Simulation summary

We ran HSE06 hybrid DFT on SiO2 (space group #122) (remark: doubtful: it includes the strain energy of another functional's geometry) and found that its energy relative to the C2221 structure is -3.25 meV/atom.